First-principles data

| formula | symmetry | theory | result |
|---|---|---|---|
| Ti8C4Bi | C2/m, monoclinic | r2SCAN meta-GGA | interband ε2 (0.5 eV) 58; interband ε2 (0.75 eV) 39; interband ε2 (1 eV) 33; interband ε2 (1.25 eV) 25; interband ε2 (1.5 eV) 21; interband ε2 (2 eV) 15 |
| CaAgGa6 | P4/mmm | r2SCAN meta-GGA | field gradient Vzz (Ca) 0.22 ×10²¹ V/m²; field gradient's asymmetry (Ca) 0.00; quadrupole coupling size (Ca) 0.218 MHz; highest NQR line (Ca) 0.047 MHz; field gradient Vzz (Ag) 3.60 ×10²¹ V/m²; field gradient's asymmetry (Ag) 0.00 |
| Cu6ZrSc | Pmm2, orthorhombic | r2SCAN meta-GGA | mean Bader basin volume (Sc) 10.2 Å³; mean Bader basin volume (Zr) 13.4 Å³; mean Bader basin volume (Cu) 14.8 Å³ |
| GaZn6Au6 | P6/mmm, hexagonal | r2SCAN meta-GGA | unscreened plasma energy of free electrons 6.32 eV; least unscreened plasma energy over polarisations 6.25 eV; lowest plasmon 10.28 eV; plasmonic quality −ε1/ε2 at 633 nm 1.1; sunlight absorbed by an opaque piece 21 %; daylight through a 10 nm film 20 % |
| ZnLi2At4 | I-42m, tetragonal | r2SCAN with spin–orbit coupling | valence spin splitting 3 meV; valence spin splitting coefficient α 0.13 eV Å; conduction spin splitting 6 meV; conduction spin splitting coefficient α 0.32 eV Å |
| GaRhZr2 | P2_1/m, monoclinic | r2SCAN meta-GGA | interband ε2 (0.5 eV) 66; interband ε2 (0.75 eV) 47; interband ε2 (1 eV) 35; interband ε2 (1.25 eV) 28; interband ε2 (1.5 eV) 26; interband ε2 (2 eV) 19 |
| PbNa4Si2S6 | C2, monoclinic | HSE06 hybrid DFT | calculated band gap 3.07 eV |
| LaSbO3 | P2_1/m, monoclinic | r2SCAN+rVV10 | mean electron effective mass 1.20 electron masses |